Relaxed structures from a DFT study of these cases:
- cleavage on the (210) plane of CoSi2 (Fm-3m); fluorite-type structure
- the (210) surface of CoSi2 (Fm-3m); fluorite-type structure, cut between atomic planes 0.59 Å apart, with Co outermost on one side and Si on the other

They can include metastable forms, forms that only their symmetry keeps from distorting, and reference structures, such as a clean host or a free molecule. Many lattices were held, and may come from another functional. Learned potentials proposed many of the starting structures, and made any amorphous part.

A slab (13 Co and 26 Si atoms), relaxed in r2SCAN with the first 9 atoms held:
39
Lattice="5.3127 0 0 2.6564 5.9398 0 0 0 27.3" pbc="T T F"
Si 3.985 4.158 12.19
Si 6.641 4.158 12.19
Co 5.313 2.376 12.784
Si 1.328 0.594 13.378
Si 3.985 0.594 13.378
Co 2.656 4.752 13.972
Si 1.328 2.97 14.566
Si 3.985 2.97 14.566
Co 2.656 1.188 15.16
Si 4.035 4.116 6.36
Si 6.591 4.116 6.36
Co 2.656 2.396 6.819
Si 1.309 0.584 7.372
Si 4.004 0.584 7.372
Co 5.313 4.766 8.111
Si 1.345 2.953 8.619
Si 3.968 2.953 8.619
Co 5.313 1.187 9.194
Si 3.973 5.361 9.833
Si 6.653 5.361 9.833
Co 2.656 3.557 10.394
Si 1.318 1.779 11
Si 3.995 1.779 11
Co 2.656 0.005 11.603
Si 3.993 5.343 15.745
Si 6.633 5.343 15.745
Co 5.313 3.565 16.38
Si 1.316 1.767 16.928
Si 3.997 1.767 16.928
Co 2.656 5.917 17.522
Si 4.012 4.193 18.163
Si 6.614 4.193 18.163
Co 2.656 2.398 18.669
Si 1.321 0.599 19.31
Si 3.991 0.599 19.31
Co 5.313 4.779 19.967
Si 4.008 2.969 20.414
Si 6.618 2.969 20.414
Co 5.313 1.245 20.995

A slab (13 Co and 26 Si atoms), relaxed in r2SCAN with the first 11 atoms held:
39
Lattice="5.3127 0 0 2.6564 5.9398 0 0 0 27.9" pbc="T T F"
Si 3.985 4.158 12.19
Si 6.641 4.158 12.19
Co 5.313 2.376 12.784
Si 1.328 0.594 13.378
Si 3.985 0.594 13.378
Co 2.656 4.752 13.972
Si 1.328 2.97 14.566
Si 3.985 2.97 14.566
Co 2.656 1.188 15.16
Si 3.985 5.346 15.754
Si 6.641 5.346 15.754
Si 3.728 4.16 6.485
Co 2.575 2.316 6.888
Si 1.208 0.562 7.411
Si 3.915 0.617 7.507
Co 5.278 4.723 7.976
Si 3.938 2.925 8.639
Si 6.618 2.982 8.622
Co 5.283 1.179 9.256
Si 3.989 5.341 9.788
Si 6.623 5.317 9.79
Co 2.651 3.566 10.406
Si 1.327 1.781 11
Si 3.968 1.788 11.031
Co 5.314 5.932 11.577
Co 5.312 3.572 16.366
Si 1.33 1.783 16.943
Si 4.001 1.776 16.913
Co 2.661 5.937 17.538
Si 4.002 4.186 18.153
Si 6.636 4.163 18.155
Co 2.686 2.385 18.687
Si 1.351 0.582 19.322
Si 4.031 0.639 19.305
Co 5.348 4.78 19.967
Si 4.054 2.947 20.437
Si 1.448 3.002 20.533
Co 5.394 1.248 21.056
Si 6.897 5.344 21.459

A slab (13 Co and 26 Si atoms), relaxed in r2SCAN with the first 9 atoms held:
39
Lattice="5.3127 0 0 2.6564 5.9398 0 0 0 28.5" pbc="T T F"
Co 5.313 2.376 12.784
Si 1.328 0.594 13.378
Si 3.985 0.594 13.378
Co 2.656 4.752 13.972
Si 1.328 2.97 14.566
Si 3.985 2.97 14.566
Co 2.656 1.188 15.16
Si 3.985 5.346 15.754
Si 6.641 5.346 15.754
Si 4.003 4.379 6.315
Si 6.623 4.379 6.315
Si 1.444 0.492 7.514
Si 3.868 0.492 7.514
Co 5.313 4.594 8.328
Si 1.454 2.928 8.484
Si 3.858 2.928 8.484
Co 5.313 1.292 9.094
Si 3.925 5.414 9.884
Si 6.7 5.414 9.884
Co 2.656 3.562 10.359
Si 1.323 1.799 11.002
Si 3.99 1.799 11.002
Co 2.656 0.02 11.603
Si 3.981 4.158 12.199
Si 6.645 4.158 12.199
Co 5.313 3.539 16.345
Si 1.33 1.764 16.949
Si 3.983 1.764 16.949
Co 2.656 5.917 17.59
Si 4.037 4.164 18.079
Si 6.588 4.164 18.079
Co 2.656 2.455 18.727
Si 1.369 0.663 19.32
Si 3.944 0.663 19.32
Co 2.656 4.701 19.939
Co 5.313 4.791 19.885
Si 4.077 2.967 20.503
Si 6.549 2.967 20.503
Co 5.313 1.154 21.007

A slab (13 Co and 26 Si atoms), relaxed in r2SCAN with the first 9 atoms held:
39
Lattice="5.3127 0 0 2.6564 5.9398 0 0 0 28.5" pbc="T T F"
Co 5.312 2.376 12.784
Si 1.328 0.594 13.378
Si 3.984 0.594 13.378
Co 2.656 4.752 13.972
Si 3.984 2.97 14.566
Si 6.64 2.97 14.566
Co 2.656 1.188 15.16
Si 3.984 5.346 15.754
Si 6.64 5.346 15.754
Si 1.437 2.979 6.437
Si 3.874 2.979 6.437
Si 1.209 0.612 7.291
Si 4.103 0.612 7.291
Co 5.312 4.713 7.702
Si 4.022 3.003 8.766
Si 6.602 3.003 8.766
Co 5.312 1.191 9.235
Si 4.018 5.365 9.736
Si 6.606 5.365 9.736
Co 2.656 3.585 10.391
Si 1.33 1.777 11.04
Si 3.981 1.777 11.04
Co 5.312 5.934 11.548
Si 3.979 4.167 12.191
Si 6.646 4.167 12.191
Co 5.312 3.561 16.368
Si 1.386 1.771 16.88
Si 3.926 1.771 16.88
Co 5.312 0.083 17.648
Si 3.978 4.235 18.087
Si 6.646 4.235 18.087
Co 5.312 2.37 18.641
Co 2.656 2.414 18.706
Si 1.33 0.695 19.762
Si 3.982 0.695 19.762
Co 2.656 4.745 19.919
Co 5.312 4.718 19.898
Si 4.005 2.947 20.679
Si 6.619 2.947 20.679

A slab (13 Co and 26 Si atoms), relaxed in r2SCAN with the first 9 atoms held:
39
Lattice="5.3127 0 0 2.6564 5.9398 0 0 0 27.3" pbc="T T F"
Si 3.983 4.158 12.19
Si 6.64 4.158 12.19
Co 5.312 2.376 12.784
Si 1.327 0.594 13.378
Si 3.983 0.594 13.378
Co 2.655 4.752 13.972
Si 3.983 2.97 14.566
Si 6.64 2.97 14.566
Co 2.655 1.188 15.16
Si 4.015 4.067 6.37
Si 6.59 4.052 6.368
Co 2.652 2.354 6.829
Si 1.289 0.566 7.382
Si 4.015 0.568 7.39
Co 5.31 4.747 8.078
Si 1.342 2.932 8.629
Si 3.965 2.932 8.626
Co 5.311 1.172 9.212
Si 3.981 5.349 9.826
Si 6.64 5.349 9.825
Co 2.655 3.554 10.398
Si 1.316 1.772 10.999
Si 3.993 1.772 10.999
Co 2.655 0.003 11.6
Si 3.966 5.369 15.772
Si 6.658 5.369 15.772
Co 5.312 3.586 16.334
Si 1.343 1.784 16.915
Si 3.969 1.784 16.915
Co 5.312 0.076 17.606
Si 3.957 4.135 18.108
Si 6.667 4.135 18.108
Co 2.656 2.32 18.725
Si 1.443 0.391 19.409
Si 3.869 0.391 19.409
Co 5.312 2.046 19.399
Co 5.312 4.559 19.913
Si 1.524 3.172 20.611
Si 3.787 3.172 20.611
